First-principles data

According to PBEsol, a lead substitutional on aluminum in Ca₂Cu₄Zn₃Al [P4̄m2] (1/4 substitution) has an average DOS within approximately ±0.4 eV of the Fermi level of 0.449 states/eV per atom.
According to HSE06, a neutral vacancy on the zinc sublattice in Y₄ZnN₃ [P6₃/mmc] (supercell size: 48 atoms) has an average DOS within approximately ±0.4 eV of the Fermi level of 0.296 states/eV per atom.
According to LDA (VWN), Sb substituting for Si (4-fold site) in Zr2NiSi2 [C2/m] (1 in 12) has an average DOS within approximately ±0.4 eV of the Fermi level of 0.562 states/eV per atom.
According to rev-vdW-DF2, a neutral vacancy on the rhodium sublattice in Zr₆RhSn [Pm3̄] (supercell size: 32 atoms) has an average DOS within approximately ±0.4 eV of the Fermi level of 1.102 states/eV per atom.